Formula & Space group & System & Functional & Remark & Result \\
\hline
Cu3AlS4 & I-42m & - & r²SCAN+D3(BJ)-ATM+SOC & - & density of states within about 0.2 eV of the Fermi energy 0.687 states/eV per atom \\
monoclinic Ge$_3$SiC$_4$ & No. 6 & - & HSE06 hybrid DFT & without LO-TO splitting & highest optical phonon frequency at Γ 1108 cm^-1 \\
rhombohedral CuGePS & No. 160 & lattice fixed to that of CuGePSe & HSEsol & doubtful & calculated smallest valence-to-conduction band gap at the same k-point 0.355 eV \\
double perovskite strontium aluminum tantalate & - & P = 8 GPa & HSE06+BSE & - & ground-state direct-exciton binding energy 0.690 eV; BSE refractive index at 589 nm 2.122 \\
Be2Mg2STe3 & P-4m2 & - & HSE06 hybrid DFT & - & calculated E$_g$ 2.6 eV \\
tetragonal Sc$_2$Sr$_3$O$_6$ & No. 139 & -2.4% biaxial strain parallel to (001) & vdW-DF3-opt1 & - & mean atomic volume 14 Å³ per atom \\
FeB-type HfSi & Pnma & - & N12-SX & - & calculated E$_g$ 0.0 eV \\
trigonal CdLiRbO$_2$ & No. 156 & - & MACE-MPA-0 (machine-learned potential) & - & G$_{Hill}$ 25.03 GPa; E$_{VRH}$ 64.25 GPa; elastic constant C$_{11}$ 76.70 GPa; elastic constant C$_{12}$ 27.60 GPa; elastic constant C$_{13}$ 33.82 GPa; elastic constant C$_{33}$ 108.9 GPa \\
hexagonal InZr$_4$O$_2$S & No. 187 & - & SevenNet-0 (machine-learned potential) & - & mean atomic volume 16 Å³ per atom \\
monoclinic AlAg$_6$ & No. 12 & - & MACE-MPA-0 (machine-learned potential) & - & bulk modulus B 83 GPa \\
NbV2C2 & R-3m & - & PET-MAD-S 1.6 (machine-learned potential) & - & G$_{Hill}$ 131.2 GPa; E$_{VRH}$ 326.1 GPa; elastic constant C$_{11}$ 446.1 GPa; elastic constant C$_{12}$ 89.56 GPa; elastic constant C$_{13}$ 107.3 GPa; elastic constant C$_{33}$ 406.3 GPa \\
tetragonal GaCuMg & No. 107 & - & SCAN+rVV10 & - & density of states within about 0.2 eV of the Fermi energy 0.278 states/eV per atom; ⟨v$_F$⟩ 10.57 10⁵ m/s \\
hexagonal Hf$_6$SeS$_5$ & No. 189 & - & HSE06 hybrid DFT & - & mean atomic volume 17 Å³ per atom \\
tetragonal CuRhTiSi$_2$ & No. 119 & - & r2SCAN meta-GGA & - & ρ 6.439 g/cm^3; average nearest-neighbor distance 2.407 angstrom; lattice constant a 3.653 angstrom; c-axis length 10.46 angstrom; ⟨d$_{NN}$⟩ (Ti site, 16-fold coordination) 3.003 angstrom \\
CaAuO2 & C2/m & - & PET-OMAD-S (machine-learned potential) & - & G$_{Hill}$ 36.14 GPa; E$_{VRH}$ 96.92 GPa; Poisson's ratio (Voigt–Reuss–Hill average) 0.341; v$_L$ (polycrystal) 4.294 km s⁻¹; polycrystalline transverse sound velocity 2.110 km s⁻¹; Debye temperature (elastic) 294.4 K \\
trigonal Ga$_2$AlLa & No. 164 & - & DFT (PBEsol) & - & formation energy per atom -0.5 eV atom⁻¹ \\
orthorhombic RhPd$_3$Ti$_4$La$_2$ & No. 38 & - & optB88-vdW & doubtful: it includes the strain energy of another functional's geometry & formation energy per atom -0.5 eV atom⁻¹ \\
hexagonal GaBNAs & No. 187 & +1% biaxial strain parallel to (0001) & rev-vdW-DF2 & doubtful: the gap is so narrow that the bands may be crossed or inverted & calculated smallest valence-to-conduction band gap at the same k-point 0.328 eV \\
TaNbRh4Al6 & I4/mmm & - & r2SCAN meta-GGA & - & formation energy per atom -0.9 eV atom⁻¹ \\
eta-Sn$_4$Au & No. 68 & -1.6% biaxial strain parallel to (010) & DFT (PBEsol) & - & lowest Γ-point phonon frequency excluding acoustic modes (imaginary reported as negative) 34.23 cm^-1 \\
hexagonal CsBC & No. 187 & - & MN15-L & - & calculated E$_g$ 0.0 eV \\
tetragonal AlAgAu$_2$ & No. 123 & - & HSE06 hybrid DFT & - & formation energy per atom -0.2 eV atom⁻¹ \\
WRu3Ge4 & R3 & - & PBEsol+DMFT & - & calculated E$_g$ 0.0 eV \\
rhombohedral ZnCd$_4$S$_3$Te$_2$ & No. 160 & - & Stillinger-Weber (force field) & - & mean atomic volume 27 Å³ per atom \\